Calculated properties

| Crystal | Symmetry | System | experiment | Theory | Remark | Surface formation energy [J/m^2] |
|---|---|---|---|---|---|---|
| InAlB2Sb4 | Cm | (010) surface, 6.1 Å film | - | PBEsol | - | 0.30 |
| Al3 As2 P1 | P3m1 | (11-20)-oriented surface, 5.9 Å film | - | PBE+D3 | doubtful: it includes the strain energy of another functional's geometry | 0.98 |
| tetragonal hafnium dioxide | - | (100)-oriented surface, 3.6 Å film | - | PBE | - | 0.84 |
| Co1 Cu2 | C2/m | (110)-oriented surface, 7.1 Å film | - | PBEsol | - | 2.29 |
| Al2 In1 Sb3 | P3m1 | (11-20)-oriented surface, 6.7 Å film | - | PET-OMat-S (machine-learned potential) | - | 0.46 |
| Mg2 S3 Sn1 | P-3m1 | (10-10)-oriented surface, 6.6 Å film | - | WC | doubtful: it includes the strain energy of another functional's geometry | 0.72 |
| In3GaAlP5 | R3m | (11-20) surface, 4.0 Å film | - | SevenNet-0 (machine-learned potential) | - | 0.49 |
| rhombohedral indium sesquioxide | - | (0001)-oriented surface, 7.4 Å film | - | r2SCAN+rVV10 | doubtful: it includes the strain energy of another functional's geometry | 1.40 |
| Al3 As2 N1 | I-4m2 | (100)-oriented surface, 5.6 Å film | - | PET-OMAD-S (machine-learned potential) | - | 0.84 |
| As1 Mn1 Pt1 | F-43m | (110)-oriented surface, 4.2 Å film | - | PBEsol | - | 1.26 |
| germanium monotelluride | Pnma | (100)-oriented surface, 12.0 Å film | - | MACE-MPA-0 (machine-learned potential) | - | 0.10 |
| rhombohedral bismuth | - | (11-20)-oriented surface, 13.7 Å film | Bi (phase not stated): mean surface energy = 0.501 J/m² (509 to 518 K) | SevenNet-0 (machine-learned potential) | - | 0.22 |
| Fe1 S4 Ti2 | C2/m | (001)-oriented surface, 5.1 Å film | - | r2SCAN | doubtful: it includes the strain energy of another functional's geometry | 1.63 |
| Al1 As3 Ga2 | Imm2 | (100)-oriented surface, 4.1 Å film | - | MACE-MPA-0 (machine-learned potential) | - | 0.57 |
| Co2NiSi6 | P-3m1 | (11-20) surface, 5.7 Å film | - | PET-OMat-S (machine-learned potential) | - | 1.57 |
| iron | Fm-3m | (111)-oriented surface, 15.7 Å film | Fe (Im-3m): mean surface energy = 2.1 J/m² (generally measured just below the melting point) | PBE | doubtful | 2.73 |
| Nb2Cr2CN | P21/m | (010) surface, 4.6 Å film | - | PBEsol | doubtful | 3.35 |
| Cd4S3Te | R-3m | (11-20) surface, 5.8 Å film | - | MACE-MPA-0 (machine-learned potential) | - | 0.47 |
| WC-type NbN | P-6m2 | (11-20) surface, 4.4 Å film | - | PET-MAD-S 1.6 (machine-learned potential) | - | 3.20 |
| MnNiTe2 | P-3m1 | (10-10) surface, 6.9 Å film | - | MS2 | doubtful: it includes the strain energy of another functional's geometry | 0.45 |
| Heusler LiAg2Sn | Fm-3m | (110)-oriented surface, 6.9 Å film | - | PET-OMAD-S (machine-learned potential) | - | 0.72 |
| lautite (CuAsS) | - | (010)-oriented surface, 5.7 Å film | - | MACE-MPA-0 (machine-learned potential) | - | 0.34 |
| Cu2CdTiS4 | I-42m | (100) surface, 13.6 Å film | - | PBE | doubtful: it includes the strain energy of another functional's geometry | 0.78 |
| As1 Ga3 P1 Sb1 | Cm | (010)-oriented surface, 6.2 Å film | - | PBEsol | doubtful: it includes the strain energy of another functional's geometry | 0.67 |